{"formula": "an adlayer of cod on Al/Cu-terminated θ-CuAl2(101)", "case": "1.88 nm² cell, cod: 1,5-cyclooctadiene", "xc": "r²SCAN+rVV10//rev-vdW-DF2", "remark": "not checked against measurements; a forced packing, past saturation", "adsorption energy per adsorbate averaged over the adlayer, 4.3 per square nanometre, negative if bound [eV]": -0.01}
{"formula": "rhodium (100) surface with adsorbed CO", "case": "1.16 nm² cell", "xc": "rev-vdW-DF2", "remark": "a forced packing, past saturation", "adsorption energy per adsorbate averaged over the adlayer, 15.5 per square nanometre, negative if bound [eV]": -1.43}
{"formula": "adlayer of vtms on Al/Cu-terminated η2-CuAl(001) (axes b < c < a)", "case": "1.23 nm² cell, vtms: vinyltrimethylsilane, SiC5H12", "xc": "RPBE//rev-vdW-DF2", "remark": "not checked against measurements", "adsorption energy per adsorbate averaged over the adlayer, 0.8 per square nanometre, negative if bound [eV]": -0.66, "adsorption energy per adsorbate averaged over the adlayer, 1.6 per square nanometre, negative if bound [eV]": -0.58, "adsorption energy per adsorbate averaged over the adlayer, 2.4 per square nanometre, negative if bound [eV]": -0.32, "adsorption energy per adsorbate averaged over the adlayer, 3.2 per square nanometre, negative if bound [eV]": 0.38}
{"formula": "molybdenum (321) surface with adsorbed MoO2", "case": "1.11 nm² cell", "xc": "rev-vdW-DF2", "remark": "not checked against measurements; at best metastable in rev-vdW-DF2", "adsorption energy per adsorbate averaged over the adlayer, 9.0 per square nanometre, negative if bound [eV]": -6.43, "adsorption energy per adsorbate averaged over the adlayer, 10.8 per square nanometre, negative if bound [eV]": -5.61}